We ran HSE on Ba4Na4Se3SF4 (I4mm) and found that its E_mix (ref. BaNaSeF and BaNaSF, both P4/nmm) is 2.181 meV/atom. When a neutral In vacancy in Y2IrIn (P4/mmm) (32-atom cell) is calculated with HSE, the density of states within about 0.4 eV of the Fermi energy is 0.440 states/eV per atom. When Mn3Rh2Se8 (C2/m) is calculated with r²SCAN (remark: not the ground state), the average volume per atom is 21.8 Å3/atom. When Os substituting for Ir (OsIr) (site 2 of 2) in Mg3IrO6 (R-3, no. 148) (substituted fraction x = 1/4) is calculated with r²SCAN (remark: not the ground state), the a-axis lattice constant is 8.579 angstrom, the unit-cell parameter c is 10.20 angstrom, the average distance from the dopant site to its 6 nearest neighbors is 1.891 angstrom and the relative change in mean atomic volume is -0.013 %. We ran HSE on ordered Mg0.5Zn0.25Cd0.25Te0.25Se0.75 (Cm, no. 8) and found that its computed band-gap energy is 1.98 eV. When the (100) surface plane of GaTaO4 (C2/m, no. 12) (18.0 Å thick film) is calculated with GGA-PBEsol, the surface formation energy is 1.86 J/m2. When the (11-20) surface plane of B2PSb (R3m, no. 160) (6.9 Å thick film) is calculated with HSE, the conduction band minimum below the vacuum level is 4.47 eV. We ran GGA-PBEsol on the (100) surface of LaRuSn3 (I4mm) (4.7 Å film) and found that its workfunction is 3.95 eV. When a freestanding sheet of ordered TlOCl0.5Br0.5 (Pmm2, no. 25) (N = 3 layers) is calculated with HSE06+D3 (remark: doubtful), the conduction band minimum below the vacuum level is 6.86 eV. We ran r²SCAN on Mg2CdO3 (Cc, no. 9) and found that its average volume per atom is 13.1 Å3/atom. We ran PBEsol+D3 on a neutral interstitial Cu atom (Cu_i) in RbGaF3 (P1, no. 1) (30-atom supercell, referenced to the pure elements) (remark: doubtful: it includes the strain energy of another functional's geometry) and found that its formation enthalpy is 2.65 eV. When NiAgZn4 (C2/m, no. 12) is calculated with PET-OMat-S (machine-learned potential) (remark: without LO-TO splitting), the highest phonon wavenumber at q = 0 (without LO–TO splitting) is 220 cm⁻¹. We ran r²SCAN-L on S substituting for Sb (SSb) in In7As5Sb2 (C2/m, no. 12) (substituted fraction x = 1/4) (remark: doubtful: it includes the strain energy of another functional's geometry) and found that its energy of substitution is -1.58 eV. When Cd3SSe2 (P31m, no. 157) is calculated with r²SCAN, the computed widest band gap in the vicinity of the Fermi level is 1.186 eV and the computed HOMO-LUMO gap is 1.186 eV. When the (110) surface plane of NbWMo3 (I4mm, no. 107) (8.9 Å thick film) is calculated with GGA-PBEsol, the workfunction is 4.61 eV. When the (100) surface plane of YTiGe (I4/mmm, no. 139) (8.0 Å thick film) is calculated with r²SCAN, the workfunction is 3.51 eV. We ran r²SCAN on Sn substituting for Ge (SnGe) (7-fold site) in Pt3Ge2 (Cmcm, no. 63) (substituted fraction x = 1/12) and found that its a-axis lattice constant is 3.501 angstrom, its cell parameter along the b axis is 12.32 angstrom, its unit-cell parameter c is 7.622 angstrom, its average distance from the dopant site to its 7 nearest neighbors is 2.671 angstrom and its relative change in mean atomic volume is 1.374 %. When a neutral Ti-on-Ta antisite (next to 5 Si, 4 Ta and 6 Ti) in Ti5Ta5Si6 (Amm2) (32-atom cell, from the pure elements) is calculated with HSE (remark: doubtful: it includes the strain energy of another functional's geometry), the formation enthalpy is -0.22 eV. When Ga substituting for Al (GaAl) in Y2Co3AlGe4 (P-4m2, no. 115) (substituted fraction x = 1/4) is calculated with r²SCAN (remark: doubtful: the cells may be in different spin or electronic states, so their differences needn't come from the stated change), the energy of substitution is 0.17 eV. We ran HSE on a neutral Ca self-interstitial (Ca_i) in CaNiCu4 (P-6m2, no. 187) (36-atom supercell, referenced to the pure elements) (remark: doubtful: it includes the strain energy of another functional's geometry) and found that its formation enthalpy is 3.38 eV. When AgGaP2S6 (C2) is calculated with rev-vdW-DF2, the threshold energy for strong absorption (10 per micrometer) is 2.587 eV, the reflectance R at λ = 589 nm is 27.58 %, the index of refraction n for 589 nm light is 3.202, the extinction coefficient k at 589 nm is 0.164, the index of refraction n for 193 nm light is 2.543 and the extinction coefficient k at 193 nm is 2.042. When Cu substituting for Ag (CuAg) in HfCo4Ag (F-43m, no. 216) (substituted fraction x = 1/4) is calculated with r²SCAN, the a-axis lattice constant is 6.800 angstrom, the average distance from the dopant site to its 16 nearest neighbors is 2.823 angstrom and the relative change in mean atomic volume is -1.303 %. We ran SevenNet-0 (machine-learned potential) on SrIr4Ga2Ge4 (I-42m, no. 121) and found that its elastic constant C44 is 32.11 GPa, its Poisson's ratio (Voigt–Reuss–Hill average) is 0.402, its longitudinal sound speed in the polycrystalline material is 4.141 km s⁻¹, its v_t (polycrystal) is 1.675 km s⁻¹ and its Debye temperature from elastic constants is 212.5 K. We ran HSEsol on BaZnGe (Cmcm, no. 63) and found that its computed band-gap energy is 0.00 eV. When the (10-11) surface plane of Li6UO6 (R-3m, no. 166) (10.3 Å thick film) is calculated with GGA-PBEsol, the surface formation energy is 0.47 J/m2. We ran MS-B86bl on ZrTeS4 (C2/m, no. 12) (remark: doubtful: it includes the strain energy of another functional's geometry) and found that its ΔE_f is -0.69 eV/atom. When B substituting for C (site 2 of 2) in Si8C7Ge (F-43m) (1 in 28) is calculated with r²SCAN, the energy of substitution is 0.98 eV. When HfMn2P2 (I4/mmm, no. 139) is calculated with r²SCAN+rVV10, the density of states within about 0.2 eV of the Fermi energy is 0.647 states/eV per atom. When the (001) surface plane of La3RhSe2 (I4/mmm, no. 139) (8.9 Å thick film) is calculated with r²SCAN, the surface formation energy is 0.40 J/m2. When Ta9Co2S6 (P-62m, no. 189) is calculated with PBEsol+DMFT, the largest long-lived d-shell local moment in the paramagnetic state is 0.173 μB and the largest unscreened (instantaneous) d-shell local moment is 1.456 μB. When Hf substituting for Ti (HfTi) (14-fold site) in Ti3Co4Zn (R-3m, no. 166) (substituted fraction x = 1/12) is calculated with r²SCAN, the density of states within about 0.4 eV of the Fermi energy is 0.409 states/eV per atom, the spin polarisation in the vicinity of the Fermi level is 56.97 %, the total spin magnetic moment of the cell is 8.054 μB and the largest local magnetic moment (spin contribution) is 1.153 μB. When Ba2ZnIn (Fm-3m, no. 225) is calculated with r²SCAN, the computed band-gap energy is 0.00 eV.